rev-vdW-DF2//r2SCAN+rVV10 run on SiH3Cl bound to hydroxylated monoclinic ZrO2(-111), areal density of bridging OH 4.5/nm², coverage 0.75 per nm², intact (remark: not checked against measurements; a bond of the surface opens) finished: adsorption energy (negative if bound) = -1.26 eV
r²SCAN run on Mo2N (I41/amd), vacancy-mediated Au diffusion, on Mo's site, paired with a vacancy of Mo finished: Bader charge of Au (in the lowest state) = -0.49 e, magnetic moment of Au (in the lowest state) = 0.0 μB, relaxation volume (in the lowest state) = 0.3 Å³, shortest Au-N distance (in the lowest state) = 2.61 Å, shortest Au-Mo distance (in the lowest state) = 2.65 Å
r2SCAN-D4//ωB97X-D3(BJ) run on gaseous MoCl3(NEtMe), name: trichloro(ethylmethylamido)molybdenum (remark: the singlet is spin-contaminated, so the true gap is probably about twice this) finished: electronic energy of the singlet relative to the triplet = 0.33 eV
DD-PBE0 run on fluorine substituting for oxygen in amorphous indium gallium zinc oxide (In:Ga:Zn = 5:1:6), mean over sites (remark: a learned potential made the glass; not checked against measurements) finished: reaction energy of filling the O vacancy (negative if favourable) (from ½F2, charge 0 when empty and +1 when filled, Fermi level at the conduction band minimum) = -3.99 eV
PBE0-D3(BJ)//ωB97X-D3(BJ) run on electron-induced dipolar dissociation of gaseous AsFCl into F⁻ and AsCl⁺ (remark: not checked against measurements) finished: thermochemical threshold energy at 0 K = 10.06 eV
r2SCAN+rVV10 run on wurtzite-type AlN with boron substituted on 8.33% of the cation sites, (0001) film at -3% biaxial strain, one quasi-random Al44B4N48 cell, uniform polarization reversal through the layered hexagonal structure finished: spontaneous polarization (half the charge switched along c) = 153.3 μC/cm², mean travel of the anions relative to the cations = 1.255 Å, effective charge of an anion over its travel = -2.90 e
r2SCAN+rVV10 run on (Zn, Si)-codoped w-AlN with Zn on 16.7% and Si on 16.7% of cation sites, (0001) film at +1% biaxial strain, one quasi-random Al32Zn8Si8N48 cell, single domain (remark: not checked against measurements) finished: elastic constant C11 = 368 GPa, elastic constant C12 = 122 GPa, elastic constant C13 = 104 GPa, elastic constant C33 = 363 GPa, elastic constant C44 = 113 GPa
PBEsol with a finer k-mesh on r2SCAN+rVV10 geometries run on Ru/o-Hf0.5Zr0.5O2/Ru stack in short circuit ((111)-oriented Pca2_1 film, (0001)-oriented metal), 6 cation planes thick, ordered alloy, hcp Ru strained to fit the film, abrupt single-domain model, polarization counted from cubic fluorite, polarized from bottom to top, with one added O atom just above cation plane 5 from the bottom (by its place in the cubic fluorite), one per 45 Å², neutral cell (remark: not checked against measurements) finished: formation energy of the added O (relative to O2 at 0 K, uncorrected) = 1.14 eV
r2SCAN-D4/SMD//B3LYP-D4 run on SiF3-OB(OH)2 + H3O⁺ acid hydrolysis reaction in water (Si-O cleavage, borosilicate glass cluster model), 3 further explicit waters, etchant at 1 mol/L, associative path (remark: this method missed its lab check; the change with temperature is unreliable; a lower path may exist; probably too high, as the hydronium must stay beside the bond) finished: log10 of the Eyring rate per bond in s⁻¹ (80 °C, 1 mol/L of etchant) = 1.7, log10 of the Eyring rate per bond in s⁻¹ (160 °C, 1 mol/L of etchant) = 2.0
rev-vdW-DF2 run on CH3CN adsorbed on Cu(111) finished: shortest bond from adsorbate N to surface Cu = 1.98 Å, C-H bond length within the adsorbate = 1.10 Å, C-C bond length within the adsorbate = 1.45 Å, C-N bond length within the adsorbate = 1.16 Å
HSE06 on r2SCAN+rVV10 geometries run on tetragonal ZrO2:Ge (P42/nmc, Ge at 6.25% of cations), clamped to the polar phase's (111) plane at +2% biaxial strain, in its own lowest orientation, one quasi-random Zr30Ge2O64 cell (remark: the same calculation in r2SCAN+rVV10 missed its lab check; the polar phase is strongly distorted; the tetragonal cell is distorted, and is tetragonal only on average) finished: energy relative to the polar Pca21 film = -17.3 meV per formula unit
HSE06 on r2SCAN geometries run on indium zinc oxide (amorphous, 5 In per 1 Zn), O atom (bonded to 3 In; to 4 In without the defect; 2.77 Å from the defect) at interstitial H (charge -1; as a hydroxyl; nearest metals In at 2.4 Å, In at 2.6 Å, In at 2.6 Å, In at 2.9 Å and In at 3.0 Å) (remark: such values missed their lab check; a learned potential made the glass; it may ionize in a larger cell; metals trap two of the electrons, and in HSE06 such forms are almost never as stable as charge +1; includes a lasting rearrangement of the glass; the sign means little, as η is near 1) finished: quadrupole coupling C_Q of ¹⁷O = 4.64 MHz
harmonic transition-state theory on r2SCAN+rVV10//rev-vdW-DF2 run on the reaction CH2CCHC* → CHCCHC* + H* on Al/Ir-terminated IrAl(110) (remark: the same calculation in rev-vdW-DF2 missed its lab check on barriers) finished: log10 of the forward rate constant in s⁻¹ (200 °C) = 7.9, log10 of the forward rate constant in s⁻¹ (300 °C) = 9.0, log10 of the forward rate constant in s⁻¹ (400 °C) = 9.7, log10 of the backward rate constant in s⁻¹ (300 °C, per site at unit coverages) = 3.9
r2SCAN on HSE06 geometries run on antiferrodistortive SrTiO3, strontium–oxygen divacancy (V_Sr–V_O), charge +1, spin 1/2, on the O site with 4 Sr and 2 Ti at a mean 2.49 Å, about C1 symmetry, nucleus: Ti with 6 O at 1.80 to 2.30 Å, 2.3 Å from the atom with the most spin (remark: this charge is never the stable one; some of the distortion may be the host's own; in a test radical the isotropic part was over 25% off the all-electron value) finished: isotropic ⁴⁷Ti hyperfine coupling a = 1.34 MHz, axial ⁴⁷Ti hyperfine coupling b (A∥ = a + 2b) = -0.31 MHz
r2SCAN+rVV10 run on one Cr atom on a free-standing 1H-WSe2 sheet with an isolated W vacancy, where it lands from below (remark: this method missed its lab check) finished: height above the sheet's mid-plane = 0.00 Å
rev-vdW-DF2 run on Ni(iPr-amd)2 adsorbed on Al/Ni-terminated NiAl(110) precovered with 21.9 Ni per nm², 1.64 nm² cell, iPr-amd: N,N'-diisopropylacetamidinate (remark: this method missed its lab check on clean surfaces) finished: adsorption energy (negative if bound) = -3.67 eV
r2SCAN+rVV10 run on amorphous HfO2 with 6.7 OH per 100 Å² of surface, reaction [C6H5N]H* + HfCp2Me2 → [C6H5N]Hf(C5H5)2Me* + CH4 (HfCp2Me2 = bis(cyclopentadienyl)dimethylhafnium) at a full inhibitor layer of aniline (bound by aniline + OH* → C6H6N* + H2O; 4.2 per nm²), less one molecule per cell,, 1.19 nm² cell (remark: one patch of a glass that a learned potential made) finished: reacting H-C distance at the transition state = 1.33 Å, reacting Hf-N distance at the transition state = 2.53 Å, reacting N-H distance at the transition state = 1.37 Å, reacting Hf-C distance at the transition state = 2.57 Å
LAK on r2SCAN geometries run on ZnO (P63mc) at a doping level of 2.6×10²¹ cm⁻³ (6.25% substitution of Zn by Hf), periodic array of neutral dopants, at the undoped r2SCAN lattice, no spin-orbit coupling (remark: the same calculation in HSE06 missed its lab check) finished: calculated change in the band gap on doping (between the host-like band edges) = -0.183 eV
r²SCAN run on CoSi2 (Fm-3m), free-standing 1.84 nm thick (111) film, 18 atomic layers, both faces Si-terminated and cut 0.77 Å above the next Co layer, with 8.2 H atoms/nm² adsorbed in an ordered layer on the top face, 300 K, current along [1-21] (remark: not checked against measurements) finished: ballistic conductance per width (Fermi level shifted by -0.2 eV) = 17.2 G₀/nm, ballistic conductance per width (Fermi level shifted by -0.1 eV) = 16.3 G₀/nm, ballistic conductance per width (Fermi level shifted by +0.1 eV) = 15.3 G₀/nm, ballistic conductance per width (Fermi level shifted by +0.2 eV) = 14.3 G₀/nm
r2SCAN+rVV10 run on polar orthorhombic (Pca21) HfO2 with Al on 6.25% of the cation sites, compensating vacancies on 1.56% of the O sites and uncompensated vacancies on 1.56% of the O sites, stress-free, one quasi-random Hf30Al2O62 cell, single domain, axis 1 the long one and 3 along the polarization as counted from fluorite (remark: not checked against measurements) finished: piezoelectric constant d33 = -2.7 pm/V, piezoelectric constant d31 = -5.1 pm/V, piezoelectric constant d32 = -1.0 pm/V, piezoelectric constant d15 = -7.8 pm/V, piezoelectric constant d24 = 9.1 pm/V, piezoelectric constant d33,f of a clamped film (along c) = -4.23 pm/V
LAK on r2SCAN geometries run on amorphous indium gallium zinc oxide with an atomic ratio of In:Ga:Zn = 4:2:3, O atom (bonded to 1 In and 3 Zn; 3.53 Å from the defect) at interstitial H (charge -1; as a hydroxyl; nearest metals In at 2.6 Å, In at 2.7 Å, In at 2.8 Å, In at 2.8 Å and Zn at 3.1 Å) (remark: such values missed their lab check; a learned potential made the glass; it may ionize in a larger cell; metals trap two of the electrons, and in HSE06 such forms are almost never as stable as charge +1; includes a lasting rearrangement of the glass) finished: quadrupole coupling C_Q of ¹⁷O = 2.88 MHz
RPBE run on Ir/Ta(110) (single adatom, 1.5% biaxial compression) (remark: not checked against measurements) finished: hopping diffusion barrier in the easiest direction = 0.725 eV
r2SCAN+rVV10 run on 180° wall between polar domains on the (10-10) plane of wurtzite Al0.574Mg0.213Hf0.213N, the zigzag inversion boundary IDB*, one random arrangement of 216 sites finished: lattice constant a (of a single domain) = 3.280 Å, lattice constant c (of a single domain) = 5.021 Å
a collision-limit estimate on CCSD(T)//PBE0-D3(BJ) run on the gas-phase reaction RuF5 → RuF4 + F (remark: not checked against measurements) finished: log10 of an upper bound on the high-pressure rate constant in s⁻¹ (200 °C) = -8.3, log10 of an upper bound on the high-pressure rate constant in s⁻¹ (300 °C) = -3.9, log10 of an upper bound on the high-pressure rate constant in s⁻¹ (400 °C) = -0.8
r²SCAN run on P occupying Co sites at the coincidence-lattice interface of B20-structured CoSi(001) against Ti-terminated TiN(111), most stable site, one solute atom per 1.15 nm², matched at 6:15 surface cells, rotated by 0°, TiN strained by 1.5% and -2.4% (remark: an idealized interface, with no sites tried inside the TiN; the host has moments that may be an artifact; the interface was relaxed in a higher electronic state) finished: shortest P-Co distance from the solute = 2.21 Å, shortest P-Ti distance from the solute = 2.36 Å, shortest P-Si distance from the solute = 2.42 Å, Bader charge of the P solute = -1.03 e, Voronoi volume of the P solute = 12.8 Å³
r²SCAN run on amorphous InGaZnO4 quenched at 270 K/ps, Zn atom (neighbours O at 1.88, 1.90 and 1.92 Å; nearest metal Ga at 2.80 Å; 2.3 Å from the defect) at an O vacancy (charge +1; the missing O was bonded to 1 In and 3 Zn; nearest metals In at 1.6 Å, Zn at 1.9 Å, Zn at 2.3 Å, Zn at 2.4 Å and Ga at 3.6 Å) (remark: not checked against measurements; a learned potential made the glass; the isotropic part lacks core polarization; this form is never the stable one in HSE06) finished: isotropic ⁶⁷Zn hyperfine coupling = -10.3 MHz, principal ⁶⁷Zn hyperfine value (smallest in size) = -7.5 MHz, principal ⁶⁷Zn hyperfine value (middle in size) = -10.7 MHz, principal ⁶⁷Zn hyperfine value (largest in size) = -12.7 MHz
harmonic transition-state theory on RPBE//rev-vdW-DF2 run on CCHCHCO* dissociation into CHCHC* and CO* on Ni(111) finished: log10 of the forward rate constant in s⁻¹ (200 °C) = 7.8, log10 of the forward rate constant in s⁻¹ (300 °C) = 8.7, log10 of the forward rate constant in s⁻¹ (400 °C) = 9.4, log10 of the backward rate constant in s⁻¹ (300 °C, per site at unit coverages) = 2.5
RPBE//rev-vdW-DF2 run on cyclo[C(CH2CH3)(SiCl3)CHCHCHCH] adsorbed on Ni/Si-terminated NiSi(111) (remark: the same calculation in rev-vdW-DF2 missed its lab check) finished: adsorption energy (negative if bound) = -0.06 eV, formation energy (against CH4(g), SiH4(g), HCl(g) and H2(g)) = 6.14 eV
HSE06-D3(BJ)//r2SCAN+rVV10 run on clean InN(11-20), reaction Mg (adatom) + In (top layer) → Mg (top layer) + In (adatom) (an adatom's exchange into the top layer), 1.40 nm² cell (remark: not checked against measurements) finished: activation barrier = 0.60 eV, reverse barrier = 1.78 eV
a collision-limit estimate on PBE0-D3(BJ) with Lindemann falloff run on gas-phase reaction MoOCl3 → MoCl3 + O (remark: not checked against measurements) finished: log10 of an upper bound on the rate constant in s⁻¹ (300 °C, in 100 Pa of N2) = -34.9
r2SCAN ΔSCF on r2SCAN+rVV10 geometries run on a-Al2O3 functionalized with OH at 7.2 groups/nm², surface Al atom (bonded to 5 O; 2.0 Å below the adsorbate-free surface's top heavy atom) beside reacted Ta(NMe2)5 (turned into C10H31N5Ta (with H from the slab, on O)), coverage 0.45 per nm² (remark: its lab check passed, but had no case like this; one small patch, and a learned potential made the glass; the surface is metastable, as it has a lower form; other products may be lower) finished: core-level Al 2p3/2 binding-energy shift (relative to the substrate's own line) = 0.39 eV, initial-state part of the Al 2p3/2 shift (relative to the substrate's own line) = 0.15 eV, final-state (screening) part of the Al 2p3/2 shift (relative to the substrate's own line) = 0.24 eV
B3LYP-D4/C-PCM run on Si(OH)3-OSi(OH)3 cluster model of SiO2 at the first transition state of silicon–oxygen bond scission by H2PO4⁻ in water, 3 further explicit waters, etchant at 1 mol/L, associative path; at this point: Si-O forms finished: Si-O distance (bond to the leaving group) = 1.627 Å, magnitude of the imaginary frequency = 146 cm-1, Si-O distance (forming bond) = 2.210 Å, angle between the forming bond and the bond to the leaving group = 86 degrees